{"compound": "AlInGa2S4Se2", "space_group": "P1", "system": "+2.4% uniaxial strain along [010]", "method": "HSE06", "distance from Se to its farthest first-shell neighbor [angstrom]": 2.504, "average transverse strain [%]": -0.471}
{"compound": "Zr2SSe2Te", "space_group": "Pm", "system": "+0.8% uniaxial strain along [001]", "method": "r²SCAN+D3(BJ)", "distance from Se to its farthest first-shell neighbor [angstrom]": 2.711, "average transverse strain [%]": -0.158}
{"compound": "Sc3GeSe2", "space_group": "Immm", "system": "uniaxially strained by -3% along [100]", "method": "r2SCAN", "distance from Se to its farthest first-shell neighbor [angstrom]": 2.781, "average transverse strain [%]": 0.759}
{"compound": "In3GaSe2S2", "space_group": "Cm", "system": "under 6 GPa pressure", "method": "r²SCAN+D3(BJ)", "distance from Se to its farthest first-shell neighbor [angstrom]": 2.707, "relative volume change [%]": -14.75}
{"compound": "Sr6S5Se", "space_group": "C2/m", "system": "under biaxial strain of +2.25% in the (001) plane", "method": "HSE06", "distance from Se to its farthest first-shell neighbor [angstrom]": 3.118, "out-of-plane strain normal to (001) [%]": -1.708}
{"compound": "InSbSeTe2", "space_group": "C2/m", "system": "uniaxially strained by +1% along [010]", "method": "rVV10", "distance from Se to its farthest first-shell neighbor [angstrom]": 3.279, "average transverse strain [%]": -0.375}
{"compound": "GaPSSe3", "space_group": "P1", "system": "under biaxial strain of +1.5% in the (001) plane", "method": "r2SCAN", "distance from Se to its farthest first-shell neighbor [angstrom]": 2.430, "out-of-plane strain normal to (001) [%]": -1.569}
{"compound": "Cd2Mg2S3Se", "space_group": "Pmm2", "system": "under 3 GPa pressure", "method": "r2SCAN", "distance from Se to its farthest first-shell neighbor [angstrom]": 2.597, "relative volume change [%]": -4.621}
{"compound": "CdZn3Se2Te2", "space_group": "Pm", "system": "under biaxial strain of -3.6% in the (010) plane", "method": "HSE06", "distance from Se to its farthest first-shell neighbor [angstrom]": 2.631, "out-of-plane strain normal to (010) [%]": 3.083}
{"compound": "Hf3Se4Te2", "space_group": "C2/m", "system": "under biaxial strain of -4.5% in the (100) plane", "method": "r²SCAN+D3(BJ)", "distance from Se to its farthest first-shell neighbor [angstrom]": 2.680, "out-of-plane strain normal to (100) [%]": 6.955}
{"compound": "RbNbSe3", "space_group": "Cmc2_1", "system": "under biaxial strain of -1% in the (001) plane", "method": "r2SCAN", "distance from Se to its farthest first-shell neighbor [angstrom]": 2.901, "out-of-plane strain normal to (001) [%]": 0.175}
{"compound": "Mg2Hg4Se5S", "space_group": "Cm", "system": "-0.75% biaxial strain in the (100) plane", "method": "HSE06", "distance from Se to its farthest first-shell neighbor [angstrom]": 2.678, "out-of-plane strain normal to (100) [%]": 0.788}
{"compound": "alpha-Bi2SeO5", "space_group": "Aem2", "system": "+4.5% biaxial strain in the (001) plane", "method": "r²SCAN+D3(BJ)", "distance from Se to its farthest first-shell neighbor [angstrom]": 1.727, "out-of-plane strain normal to (001) [%]": -2.105}
{"compound": "beta-AuSe", "space_group": "C2/m", "system": "+1% uniaxial strain along [001]", "method": "r²SCAN+D3(BJ)", "distance from Se to its farthest first-shell neighbor [angstrom]": 2.498}
{"compound": "CsCuSe", "space_group": "Cmcm", "method": "r2SCAN", "distance from Se to its farthest first-shell neighbor [angstrom]": 2.268}
{"compound": "InSe", "space_group": "C2/m", "system": "uniaxially strained by -4.5% along [001]", "method": "HSE06+D3", "distance from Se to its farthest first-shell neighbor [angstrom]": 2.671, "average transverse strain [%]": 0.701}